Calculated properties

| Crystal | Space group | Case | Method | Remark | Result |
|---|---|---|---|---|---|
| polar orthorhombic (Pca21) HfO$_{2}$ | - | (001) film, -2% biaxial strain, homogeneous switching via the tetragonal phase | r²SCAN+rVV10 | not checked against measurements | energy barrier to polarisation reversal, ΔE$_{b}$ 90.6 meV per formula unit; c-axis spontaneous polarization, half the polarization change on switching 60.4 μC/cm2 |
| amorphous In-Ga-Zn oxide (In:Ga:Zn = 5:1:3) | - | O atom (bonded to 2 In, 1 Ga and 1 Zn; 3.90 Å from the defect) at an O vacancy (charge +2; the missing O was bonded to 3 In and 1 Zn; nearest metals In at 2.3 Å, In at 2.3 Å, Zn at 2.6 Å, In at 2.6 Å and In at 3.7 Å) | r2SCAN | such values missed their lab check; a learned potential made the glass | ¹⁷O QCC (C_Q) -2.81 MHz; η (EFG) 0.33 |
| anation of aqueous [FeCl$_{2}$(H$_{2}$O)$_{4}$] by Cl⁻ to give [FeCl$_{3}$(H$_{2}$O)$_{3}$]⁻ and H$_{2}$O | - | - | r²SCAN-D4/SMD//B3LYP-D4 with 12 explicit outer waters | the same calculation in ωB97M-V/SMD missed its lab check; the method's mean absolute error on like measurements is 1.9 log units | log K for binding at 25 °C -2.1 |
| tetragonal (P4mm) KNbO$_{3}$(001) sandwiched between short-circuited V(001) electrodes | - | abrupt interfaces, bcc V metal strained to match a single-domain, NbO$_{2}$-terminated film of 17 cation planes | HSE06 band edges on the r²SCAN+rVV10 line-up | this method missed its lab check; the electrode is strained by up to 5.8%; sensitive to spin; carriers spilled into the film in r2SCAN+rVV10, so barriers and fields reflect a pinned band edge, not the interface | Schottky barrier for electrons Φ$_{Bn}$ (P away from the contact) 0.70 eV; Φ$_{n}$ (P pointing toward the interface) -0.04 eV; depth of the valence-band maximum below the electrode Fermi level (P away from the interface) 2.21 eV; hole injection barrier at the electrode to which the polarization points 2.94 eV |
| polar orthorhombic (Pca21) ZrO$_{2}$ with C on 3.12% of the cation sites | - | 0 GPa, Zr$_{31}$CO$_{64}$ quasirandom supercell, single configuration | HSE06 | not checked against measurements | Hill bulk modulus, B$_{H}$ 198 GPa; modulus of rigidity (Hill average) 100 GPa |
| MgO | Fm-3m | As on Mg's site, charge +1 | PBEsol | - | arsenic–oxygen distance for the 6 closest oxygen neighbors 2.13 Å; harmonic arsenic–oxygen stretch constant for the 6 closest oxygen atoms 0.9 eV/Å² |
| non-crystalline In–Ga–Zn oxide with [In]:[Ga]:[Zn] = 3:1:1 | - | O atom (bonded to 4 In; 3.99 Å from the defect) at interstitial H (charge +1; as a hydroxyl; nearest metals In at 2.5 Å, In at 2.8 Å, In at 2.9 Å, In at 3.1 Å and In at 3.1 Å) | r2SCAN | not checked against measurements; a learned potential made the glass; without the cell's charged background, about 0.2 eV higher per unit of positive charge; with the core hole its sign may differ | O 1s BE shift (initial state only) vs. mean O BE of the defect-free film 0.07 eV; O 1s binding energy shift in the initial-state approximation, relative to the same atom without the defect 0.04 eV |
| pseudomorphic Al0.25Ga0.75N on GaN(0001) | - | Ga atom (bonded to 4 N at 1.95 to 1.96 Å; 6.1 Å into the Al0.25Ga0.75N from the interface at the N face (000-1) of GaN) in a stack | HSE06 ΔSCF | atoms' shifts narrowly missed their lab check; one small model of the interface; the alloy is an ordered stand-in; includes this model's interface dipole | core-level shift (CLS) of Ga 2p from its mean binding energy at interior sites of the GaN 0.10 eV |
| In-Zn-O in the amorphous phase (In:Zn at. ratio 5:1) | - | In atom (bonded to 5 O at 2.03 to 2.43 Å), pristine structure from quench run 1 | HSE06 on r²SCAN geometries | such values missed their lab check, which had only other elements; a learned potential made the glass | ¹¹⁵In quadrupole coupling C_Q (eQV_zz/h) 247 MHz |
| clean (110) surface of tungsten | - | tetrakis(dimethylamido)hafnium adsorbed on a full inhibitor layer of trimethylamine (bound by NMe3 → C3H8N* + ½ H2; 3.4 per nm²), less one molecule per cell,, 1.48 nm² surface unit cell | rev-vdW-DF2//r²SCAN+rVV10 | not checked against measurements | E$_{ads}$ of the molecule (negative = bound) -0.73 eV |
| gaseous [AlH2I]2 | - | - | PBE0-D3(BJ) | - | dipole moment μ 0.01 D; orbital energy of the HOMO -7.89 eV; calculated frontier orbital energy gap 6.49 eV; zero point energy 85.6 kJ mol⁻¹; standard absolute molar entropy, 298 K 380 J/(mol K); harmonic vibrational frequency of the most intense IR band 1454 1/cm |
| SiO$_{2}$/Si(001) stack (structure 2) | - | O atom (bonded to 2 Si at 1.63 to 1.65 Å with an angle of 143°; 4.8 Å from the defect's centre; 0.6 Å into the amorphous SiO2 from the interface) at a regular Si-Si bond with added S (charge 0; 1.6 Å into the Si from the interface) in a stack | HSE06 ΔSCF | atoms' shifts narrowly missed their lab check; one small model of the interface; the passivant doesn't stay bonded at the defect; the named bond stays whole, and another breaks | O 1s XPS peak shift toward higher binding energy from the average position inside the amorphous SiO$_{2}$ before the defect is introduced -0.89 eV |